DFT results

Compound  Symmetry  Case  Functional  Result
BaCaO2  Pnma  -  r²SCAN  per-axis rms displacement of Ba atoms from equilibrium at 298 K 0.088 Å; per-axis rms displacement of Ca atoms from equilibrium at 298 K 0.080 Å; per-axis rms displacement of O atoms from equilibrium at 298 K 0.098 Å
Ba2Ca2As2O  I4/mmm  -  HSE06+SOC  thermopower of the undoped material at 600 K assuming DOS-proportional scattering -263 μV/K; thermopower of the undoped material at 900 K assuming DOS-proportional scattering -238 μV/K
CaMn₃O₁₃P₃  P2₁/m, monoclinic  at 300 K  r2SCAN+U  frequency below which phonons contribute 50% of κL 77 cm⁻¹; frequency below which phonons contribute 90% of κL 370 cm⁻¹
F₂NaNbO₂  P2₁/c, monoclinic  -  r²SCAN  ε∞ 3.22; ionic dielectric constant 11.2; optical refractive index 1.79; birefringence 0.282; R (below Eg) 0.081; optical polarizability 8.08 Å³ per formula unit
Ba₅O₁₄Sc₆  Cmc2₁, orthorhombic  -  r²SCAN  electron Fröhlich coupling constant 2.88; binding energy of the electron polaron 134 meV; electron-polaron mass m_pol 0.95 m_0; effective LO phonon energy ħω_LO 45 meV
hilgenstockite (tetracalcium phosphate)  -  -  r²SCAN  highest electromechanical coupling k² in the thickness-shear mode 0.9 %; maximum e31,f 0.23 C/m2; largest energy harvesting figure of merit e31,f²/ε 0.55 GPa
chalcopyrite As₂BeSi  -  -  r²SCAN  phonon cutoff frequency 555 cm⁻¹; mean vibrational frequency 304 cm⁻¹; Debye temperature θD from the average phonon frequency 583 K; widest phononic band gap 144 cm⁻¹; zero-point energy (ZPE) 56.5 meV per atom; isochoric specific heat capacity (298 K) 0.435 J g⁻¹ K⁻¹
BaF₄GeO  Pbcm, orthorhombic  -  r²SCAN  isochoric specific heat capacity (298 K) 0.469 J g⁻¹ K⁻¹